Relaxed structures from a DFT study of a free-standing 0.74 nm thick (10-11) film of VSi2 (P6222); 16 atomic layers, both faces Si-terminated and cut 0.60 Å above the next Si layer

They can include metastable forms, forms that only their symmetry keeps from distorting, and reference structures, such as a clean host or a free molecule. Many lattices were held, and may come from another functional.

A film (14 Si and 6 V atoms), relaxed in PBEsol:
20
Lattice="4.5326 0 0 2.2663 7.4414 0 0 0 21.7" pbc="T T F"
Si 3.44 4.315 7.521
Si 3.405 6.749 7.559
Si 4.612 1.606 8.14
Si 5.635 6.165 8.568
V 1.151 3.759 8.664
V 2.274 0.877 9.184
Si 3.374 3.069 9.7
V 3.368 5.539 9.833
Si 4.507 0.199 10.241
Si 1.068 2.34 10.812
Si 5.6 4.821 10.888
Si 4.507 6.963 11.459
V 3.368 1.623 11.867
Si 3.374 4.092 12
V 2.274 6.284 12.516
V 1.151 3.402 13.036
Si 1.102 0.996 13.132
Si 4.612 5.555 13.56
Si 3.405 0.412 14.141
Si 3.44 2.846 14.179

A film (14 Si and 6 V atoms), relaxed in r2SCAN:
20
Lattice="4.5326 0 0 2.2663 7.4414 0 0 0 21.7" pbc="T T F"
Si 3.45 4.328 7.511
Si 3.408 6.745 7.554
Si 4.62 1.596 8.147
Si 5.634 6.173 8.568
V 1.148 3.763 8.653
V 2.275 0.874 9.187
Si 3.375 3.074 9.692
V 3.362 5.541 9.835
Si 4.506 0.204 10.236
Si 1.057 2.343 10.805
Si 5.59 4.818 10.895
Si 4.506 6.957 11.464
V 3.362 1.62 11.865
Si 3.375 4.087 12.008
V 2.275 6.287 12.513
V 1.148 3.398 13.047
Si 1.101 0.988 13.132
Si 4.62 5.566 13.553
Si 3.408 0.416 14.146
Si 3.45 2.833 14.189

A film (14 Si and 6 V atoms, net moment 1.7 μB), relaxed in r2SCAN:
20
Lattice="4.5326 0 0 2.2663 7.4414 0 0 0 21.7" pbc="T T F"
Si 3.44 4.327 7.504
Si 3.404 6.744 7.544
Si 4.608 1.599 8.149
V 5.677 3.767 8.645
Si 5.643 6.184 8.589
V 2.276 0.872 9.186
Si 3.373 3.076 9.696
V 3.369 5.544 9.831
Si 4.512 0.205 10.24
Si 1.064 2.343 10.803
Si 5.596 4.818 10.897
Si 4.512 6.956 11.46
V 3.369 1.617 11.869
Si 3.373 4.085 12.004
V 2.276 6.289 12.514
Si 1.111 0.977 13.111
V 1.144 3.394 13.055
Si 4.608 5.562 13.551
Si 3.404 0.417 14.156
Si 3.44 2.834 14.196
